Simulation summary

Crystal & System & Functional & Remark & Result \\
\hline
a-InGaZnO$_{4}$ at a low density of 4.75 g/cm³ & In atom (neighbours O at 2.04, 2.07, 2.14, 2.16 and 2.23 Å; nearest metal Ga at 2.98 Å), defect-free, melt-quenched sample 8 & LAK ΔSCF on r2SCAN geometries & not checked against measurements; a learned potential made the glass & In 3d core-level binding energy shift relative to the In average in the defect-free film -0.14 eV \\
amorphous In2O3 & metal with a share of the trapped electrons at interstitial H (charge -1; with two electrons trapped on metals) & HSE06 ΔSCF on r2SCAN geometries & not checked against measurements; a learned potential made the glass; without the cell's charged background, about 0.2 eV higher per unit of positive charge; most sites may ionize in a larger cell; some sites aren't minima in HSE06; most sites include a lasting rearrangement of the glass; most sites are probably less stable than at charge +1 & average In 3d binding energy shift for 29 sites occupied by In, with respect to the In average in the defect-free film -0.38 eV; In 3d CLS (min. of 29 In sites, site BE minus average In BE in the defect-free film) -0.96 eV; E$_{b}$(In 3d, highest of 29 In sites) − E$_{b}$(In 3d, defect-free film mean) 0.07 eV; mean In 3d core-level binding-energy shift over the 4 sites bonded to 3 O (relative to the In mean in the defect-free film) -0.45 eV; mean In 3d core-level binding-energy shift over the 20 sites bonded to 4 O (relative to the In mean in the defect-free film) -0.35 eV; mean In 3d core-level binding-energy shift over the 5 sites bonded to 5 O (relative to the In mean in the defect-free film) -0.44 eV \\
amorphous In-Ga-Zn oxide (In:Ga:Zn = 1:1:2) & In atom (neighbours O at 2.08, 2.09, 2.23 and 2.37 Å; H at 1.73 Å; nearest metal Zn at 2.87 Å; 1.73 Å from the defect) at an O vacancy holding two H (charge 0; as two H on metals; the missing O was bonded to 1 In and 3 Zn; nearest metals Zn at 1.8 Å, In at 2.1 Å, Zn at 2.1 Å, Zn at 2.6 Å and Zn at 3.5 Å) & HSE06 ΔSCF on r2SCAN geometries & not checked against measurements; a learned potential made the glass & In 3d core-level binding energy shift relative to the In average in the defect-free film 0.14 eV \\
a-InGaZnO (In:Ga:Zn = 4:2:3) & In atom (with a share of the trapped electrons; neighbours O at 2.13, 2.23, 2.25 and 2.27 Å; nearest metal Zn at 2.78 Å; 1.54 Å from the defect) at an O vacancy holding one H (charge -1; as H on metal; the missing O was bonded to 2 In and 2 Ga; nearest metals In at 1.5 Å, Zn at 1.7 Å, In at 2.3 Å, Ga at 2.8 Å and Ga at 3.7 Å) & r2SCAN ΔSCF & not checked against measurements; a learned potential made the glass; metals trap two of the electrons, and in HSE06 such forms are almost never as stable as charge +1; without the cell's charged background, about 0.2 eV higher per unit of positive charge & In 3d core-level binding energy shift relative to the In average in the defect-free film 0.06 eV \\
a-InGaZnO (In:Ga:Zn = 2:1:1) & In atom (with a share of the trapped electrons; neighbours O at 2.03, 2.10 and 2.16 Å; nearest metal Zn at 2.67 Å; 1.83 Å from the defect) at an O vacancy (charge 0; the missing O was bonded to 3 In and 1 Zn; nearest metals Zn at 1.7 Å, In at 1.8 Å, In at 2.2 Å, In at 2.6 Å and Zn at 3.5 Å) & r2SCAN ΔSCF & not checked against measurements; a learned potential made the glass & In 3d core-level binding energy shift relative to the In average in the defect-free film -0.36 eV \\
amorphous In-Ga-Zn oxide (In:Ga:Zn = 1:1:4) & In atom (with a share of the trapped electrons; neighbours O at 2.07, 2.15 and 2.42 Å; nearest metal Zn at 2.80 Å; 2.72 Å from the defect) at interstitial H (charge -1; as a hydroxyl; nearest metals Zn at 2.5 Å, Zn at 2.6 Å, In at 2.7 Å, In at 2.8 Å and Zn at 2.9 Å) & HSE06 ΔSCF on r2SCAN geometries & not checked against measurements; a learned potential made the glass; it may ionize in a larger cell; metals trap two of the electrons, and in HSE06 such forms are almost never as stable as charge +1; without the cell's charged background, about 0.2 eV higher per unit of positive charge & In 3d core-level binding energy shift relative to the In average in the defect-free film -0.56 eV \\
a-InGaZnO (In:Ga:Zn = 2:1:2) & In atom (neighbours O at 2.06, 2.08, 2.13, 2.20 and 2.28 Å; nearest metal Zn at 3.10 Å; 2.53 Å from the defect) at interstitial H (charge +1; as a hydroxyl; nearest metals In at 2.5 Å, Zn at 2.7 Å, In at 2.8 Å, Ga at 2.9 Å and In at 3.1 Å) & LAK ΔSCF on r2SCAN geometries & not checked against measurements; a learned potential made the glass; without the cell's charged background, about 0.2 eV higher per unit of positive charge & In 3d core-level binding energy shift relative to the In average in the defect-free film 0.40 eV \\
amorphous In-Ga-Zn oxide (In:Ga:Zn = 3:1:1) & In atom (neighbours O at 2.07, 2.14, 2.15, 2.29 and 2.38 Å; H at 1.89 Å; nearest metal Zn at 2.93 Å; 1.89 Å from the defect) at interstitial H (charge -1; as H on metal; nearest metals In at 1.9 Å, In at 2.0 Å, In at 2.7 Å, Zn at 2.9 Å and In at 3.2 Å) & r2SCAN ΔSCF & not checked against measurements; a learned potential made the glass; usually not the lowest form at this charge; includes a lasting rearrangement of the glass; without the cell's charged background, about 0.2 eV higher per unit of positive charge & In 3d core-level binding energy shift relative to the In average in the defect-free film -0.12 eV \\
amorphous In-Ga-Zn oxide (In:Ga:Zn = 10:1:1) & In atom (neighbours O at 2.15, 2.16, 2.18, 2.22 and 2.61 Å; H at 1.90 Å; nearest metal In at 3.06 Å; 1.9 Å from the defect) at an O vacancy holding one H (charge +1; as H on metal; the missing O was bonded to 3 In; nearest metals In at 2.1 Å, In at 2.3 Å, In at 2.4 Å, In at 2.9 Å and Zn at 3.2 Å) & r2SCAN ΔSCF & not checked against measurements; a learned potential made the glass; without the cell's charged background, about 0.2 eV higher per unit of positive charge & In 3d core-level binding energy shift relative to the In average in the defect-free film 0.64 eV \\
indium zinc oxide (amorphous, 5 In per 1 Zn) & In atom (neighbours O at 2.09, 2.13, 2.18, 2.25 and 2.32 Å; nearest metal Zn at 3.34 Å; 2.73 Å from the defect) at an O vacancy (charge +2; the missing O was bonded to 4 In and 1 Zn; nearest metals Zn at 2.2 Å, In at 2.5 Å, In at 2.6 Å, In at 2.7 Å and In at 2.8 Å) & HSE06 ΔSCF on r2SCAN geometries & not checked against measurements; a learned potential made the glass; without the cell's charged background, about 0.2 eV higher per unit of positive charge & In 3d core-level binding energy shift relative to the In average in the defect-free film 0.50 eV \\
indium zinc oxide (amorphous, 1 In per 2 Zn) & metal with a share of the trapped electrons at an O vacancy (charge 0) & HSE06 ΔSCF on r2SCAN geometries & not checked against measurements; a learned potential made the glass; some sites may ionize in a larger cell; some sites aren't minima in HSE06; some sites include a lasting rearrangement of the glass & mean In 3d core-level binding-energy shift over the 3 sites bonded to 5 O (relative to the In mean in the defect-free film) -0.60 eV \\
amorphous Al$_{2}$O$_{3}$ film on amorphous InGaZnO$_{4}$ & In atom (bonded to 5 O at 2.16 to 2.38 Å and 1 N at 2.21 Å; bonded to the added N; 1.0 Å into the amorphous InGaZnO4 from the interface) at an O vacancy with added NH (charge 0; 1.2 Å into the amorphous InGaZnO4 from the interface) in a stack & r2SCAN ΔSCF on HSE06 geometries & atoms' shifts narrowly missed their lab check; one small model of the interface & In 3d chemical shift from the average binding energy in the bulk-like region of the amorphous InGaZnO$_{4}$ in the absence of the defect -0.23 eV \\
amorphous In-Ga-Zn oxide (In:Ga:Zn = 5:1:3) & In atom (with a share of the trapped electrons; neighbours O at 2.10, 2.17, 2.18, 2.41 and 2.41 Å; nearest metal In at 3.04 Å; 2.58 Å from the defect) at an O vacancy holding one H (charge -1; as H on metal; the missing O was bonded to 3 In and 1 Zn; nearest metals In at 1.7 Å, Zn at 2.1 Å, In at 2.5 Å, In at 2.6 Å and In at 3.4 Å) & HSE06 ΔSCF on r2SCAN geometries & not checked against measurements; a learned potential made the glass; it may ionize in a larger cell; metals trap two of the electrons, and in HSE06 such forms are almost never as stable as charge +1; without the cell's charged background, about 0.2 eV higher per unit of positive charge & In 3d core-level binding energy shift relative to the In average in the defect-free film -0.72 eV \\
amorphous In-Ga-Zn oxide (In:Ga:Zn = 2:1:3) & In atom (with a share of the trapped electrons; neighbours O at 2.09, 2.14, 2.26 and 2.62 Å; nearest metal Ga at 2.63 Å; 2.09 Å from the defect) at an O vacancy holding one H (charge -1; as H on metal; the missing O was bonded to 2 In, 1 Ga and 1 Zn; nearest metals In at 2.1 Å, Zn at 2.1 Å, Ga at 2.1 Å, In at 2.2 Å and Zn at 3.3 Å) & r2SCAN ΔSCF & not checked against measurements; a learned potential made the glass; metals trap two of the electrons, and in HSE06 such forms are almost never as stable as charge +1; includes a lasting rearrangement of the glass; without the cell's charged background, about 0.2 eV higher per unit of positive charge & In 3d core-level binding energy shift relative to the In average in the defect-free film 0.09 eV \\
indium zinc oxide (amorphous, 1 In per 1 Zn) & In atom (neighbours O at 1.99, 2.02, 2.09 and 2.16 Å; nearest metal In at 3.04 Å; 2.07 Å from the defect) at an O vacancy (charge +2; the missing O was bonded to 4 In; nearest metals In at 2.1 Å, In at 2.3 Å, In at 2.3 Å, In at 2.6 Å and Zn at 3.0 Å) & HSE06 ΔSCF on r2SCAN geometries & not checked against measurements; a learned potential made the glass; without the cell's charged background, about 0.2 eV higher per unit of positive charge & In 3d core-level binding energy shift relative to the In average in the defect-free film 0.33 eV \\
indium gallium oxide (amorphous, 3 In per 1 Ga) & In atom (neighbours O at 2.06, 2.11, 2.16, 2.25 and 2.32 Å; H at 1.89 Å; nearest metal In at 3.26 Å; 1.89 Å from the defect) at interstitial H (charge -1; as H on metal; nearest metals In at 1.9 Å, In at 2.0 Å, Ga at 3.0 Å, In at 3.1 Å and In at 3.4 Å) & r2SCAN ΔSCF & not checked against measurements; a learned potential made the glass; usually not the lowest form at this charge; includes a lasting rearrangement of the glass; without the cell's charged background, about 0.2 eV higher per unit of positive charge & In 3d core-level binding energy shift relative to the In average in the defect-free film -0.51 eV \\
amorphous In-Ga-Zn oxide (In:Ga:Zn = 3:1:2) & In atom (neighbours O at 2.14, 2.16, 2.17, 2.26 and 2.29 Å; H at 1.88 Å; nearest metal Zn at 3.18 Å; 1.88 Å from the defect) at an O vacancy holding two H (charge 0; as two H on metals; the missing O was bonded to 2 In and 1 Ga; nearest metals Ga at 1.8 Å, In at 2.1 Å, In at 2.4 Å, Ga at 3.4 Å and Zn at 3.5 Å) & LAK ΔSCF on r2SCAN geometries & not checked against measurements; a learned potential made the glass & In 3d core-level binding energy shift relative to the In average in the defect-free film -0.20 eV \\
amorphous In-Ga-Zn oxide (In:Ga:Zn = 3:2:1) & In atom (neighbours O at 2.16, 2.21, 2.23, 2.24 and 2.37 Å; H at 1.87 Å; nearest metal Ga at 3.12 Å; 1.87 Å from the defect) at interstitial H (charge -1; as H on metal; nearest metals In at 1.9 Å, In at 2.0 Å, Ga at 2.8 Å, Ga at 3.0 Å and In at 3.5 Å) & HSE06 ΔSCF on r2SCAN geometries & not checked against measurements; a learned potential made the glass; the structure isn't a minimum in HSE06; usually not the lowest form at this charge; without the cell's charged background, about 0.2 eV higher per unit of positive charge & In 3d core-level binding energy shift relative to the In average in the defect-free film 0.03 eV \\
a-InGaZnO (In:Ga:Zn = 4:1:1) & In atom (with a share of the trapped electrons; neighbours O at 2.13, 2.18, 2.25 and 2.30 Å; nearest metal In at 2.84 Å; 4.41 Å from the defect) at interstitial H (charge -1; as a hydroxyl; nearest metals In at 2.4 Å, In at 2.5 Å, In at 2.8 Å, In at 2.9 Å and In at 2.9 Å) & LAK ΔSCF on r2SCAN geometries & not checked against measurements; a learned potential made the glass; it may ionize in a larger cell; metals trap two of the electrons, and in HSE06 such forms are almost never as stable as charge +1; includes a lasting rearrangement of the glass; without the cell's charged background, about 0.2 eV higher per unit of positive charge & In 3d core-level binding energy shift relative to the In average in the defect-free film -0.27 eV \\